Compound & Symmetry & Case & Method & Result \\
\hline
VW & Fd$\bar{3}$m, no. 227 & - & AM05 & density of states within about 0.2 eV of the Fermi level 0.911 states/eV per atom; mean Fermi velocity 5.056 10⁵ m/s \\
As$_2$Ni$_5$Sn & Immm, no. 71 & (001) slab, thickness t = 16.7 Å & r²SCAN & density of states within about 0.2 eV of the Fermi level 0.608 states/eV per atom \\
InNbTi$_2$ & Fm$\bar{3}$m, no. 225 & (110) slab, thickness t = 9.2 Å & r2SCAN+rVV10 & density of states within about 0.2 eV of the Fermi level 1.109 states/eV per atom \\
Ge$_3$Pt$_6$Si & Amm2, no. 38 & - & GGA-PBEsol & density of states within about 0.2 eV of the Fermi level 0.402 states/eV per atom; shear modulus (Hill average) 56.17 GPa; Young's modulus (Hill average) 154.0 GPa; Poisson's ratio (Hill average) 0.371; longitudinal speed of sound in a polycrystal 4.277 km/s; transverse speed of sound in a polycrystal 1.938 km/s \\
AgNiS$_2$ & P6$_3$/mmc, no. 194 & (11$\bar{2}$0) slab, thickness t = 6.6 Å & SG4 & density of states within about 0.2 eV of the Fermi level 0.718 states/eV per atom \\
D024 Ni$_3$Ti & - & (0001) slab, thickness t = 14.4 Å & GGA-PBEsol & density of states within about 0.2 eV of the Fermi level 0.635 states/eV per atom \\
Ca$_2$Cu$_4$Ga$_2$La & C2/m, no. 12 & (110) slab, thickness t = 7.8 Å & HSE12 & density of states within about 0.2 eV of the Fermi level 0.410 states/eV per atom \\
Mg4HfAg5 & P4/mmm & - & GGA-PBEsol & density of states within about 0.2 eV of the Fermi level 0.449 states/eV per atom \\
Ga$_2$LaPdPt & P4/nmm, no. 129 & (100) slab, thickness t = 6.5 Å & HSE12s & density of states within about 0.2 eV of the Fermi level 0.443 states/eV per atom \\
Al$_2$IrSc & Cmcm, no. 63 & - & TM & density of states within about 0.2 eV of the Fermi level 0.561 states/eV per atom \\
RuCo2Al3 & P4/mmm & (110) surface, 6.1 Å film & GGA-PBEsol & density of states within about 0.2 eV of the Fermi level 1.075 states/eV per atom \\
GeLaRh & I4$_1$md, no. 109 & (110) slab, thickness t = 12.2 Å & r²SCAN & density of states within about 0.2 eV of the Fermi level 0.644 states/eV per atom \\
IrRhPd & P-3m1 & (10-10) surface, 4.7 Å film & r²SCAN & density of states within about 0.2 eV of the Fermi level 1.460 states/eV per atom \\
FeNi$_4$Pd & C2/m, no. 12 & - & optPBE-vdW & density of states within about 0.2 eV of the Fermi level 0.912 states/eV per atom; spin polarisation near the Fermi level -66.99 %; largest spin moment on one atom 2.812 μB \\
C$_2$NbTa & R3m, no. 160 & (11$\bar{2}$0) slab, thickness t = 4.6 Å & r²SCAN & density of states within about 0.2 eV of the Fermi level 0.473 states/eV per atom \\
O$_4$Ti$_2$V & Fdd2, no. 43 & (100) slab, thickness t = 11.8 Å & GGA-PBEsol & density of states within about 0.2 eV of the Fermi level 0.512 states/eV per atom; spin polarisation near the Fermi level 5.25 %; largest spin moment on one atom 1.657 μB \\